First-principles data

single adatom of Rh at a step of type A (square microfacet) on Cu(111) by transition-state theory on r²SCAN+rVV10 (remark: this method missed its lab check on barriers; the adatom is metastable, as it's lower once it enters or rearranges the surface) => hopping rate per path along the step edge, at its foot, at 25 °C 9500 s⁻¹, hopping rate per path along the step edge, at its foot, at 100 °C 500000 s⁻¹, hopping rate per path along the step edge, at its foot, at 250 °C 4.6e+07 s⁻¹, hopping rate per path along the step edge, at its foot, at 400 °C 5.6e+08 s⁻¹
single Ir adatom at an Ru-substituted A-type step of Ir(111), with every second edge atom replaced by Ru by transition-state theory on PBEsol (remark: the same calculation in r2SCAN+rVV10 missed its lab check on barriers; the added element's arrangement is assumed) => hopping rate per path along the step edge, at its foot, at 25 °C 6.4e-10 s⁻¹, hopping rate per path along the step edge, at its foot, at 100 °C 1.6e-05 s⁻¹, hopping rate per path along the step edge, at its foot, at 250 °C 1.6 s⁻¹, hopping rate per path along the step edge, at its foot, at 400 °C 970 s⁻¹
a single Cu adatom at an A step (with a square microfacet) of Rh(111) by transition-state theory on PBEsol (remark: the same calculation in r2SCAN+rVV10 missed its lab check on barriers) => hopping rate per path along the step edge, at its foot, at 25 °C 7600 s⁻¹, hopping rate per path along the step edge, at its foot, at 100 °C 450000 s⁻¹, hopping rate per path along the step edge, at its foot, at 250 °C 4.7e+07 s⁻¹, hopping rate per path along the step edge, at its foot, at 400 °C 6.3e+08 s⁻¹
a single W adatom at an A step (with a square microfacet) of Ru(0001) by transition-state theory on PBEsol (remark: the same calculation in r2SCAN+rVV10 missed its lab check on barriers; the adatom is metastable, as it's lower once it enters or rearranges the surface) => hopping rate per path along the step edge, at its foot, at 25 °C 3e-09 s⁻¹, hopping rate per path along the step edge, at its foot, at 100 °C 5.1e-05 s⁻¹, hopping rate per path along the step edge, at its foot, at 250 °C 3.4 s⁻¹, hopping rate per path along the step edge, at its foot, at 400 °C 1600 s⁻¹
a single Mo adatom at a close-packed step, with Mg in every second site of its edge, of Mo(110) by transition-state theory on r²SCAN+rVV10 (remark: this method missed its lab check on barriers; the adatom is metastable, as it's lower once it enters or rearranges the surface; the slab's magnetism may be an artefact; the added element's arrangement is assumed) => hopping rate per path along the step edge, at its foot, at 25 °C 9.9e-05 s⁻¹, hopping rate per path along the step edge, at its foot, at 100 °C 0.18 s⁻¹, hopping rate per path along the step edge, at its foot, at 250 °C 970 s⁻¹, hopping rate per path along the step edge, at its foot, at 400 °C 110000 s⁻¹
one adsorbed Ag atom at a close-packed step edge of Ag(100) by transition-state theory on RPBE with r²SCAN+rVV10's prefactor (remark: the same calculation in r2SCAN+rVV10 missed its lab check on barriers) => hopping rate per path along the step edge, at its foot, at 25 °C 4.9e+08 s⁻¹, hopping rate per path along the step edge, at its foot, at 100 °C 2.7e+09 s⁻¹, hopping rate per path along the step edge, at its foot, at 250 °C 1.9e+10 s⁻¹, hopping rate per path along the step edge, at its foot, at 400 °C 5.8e+10 s⁻¹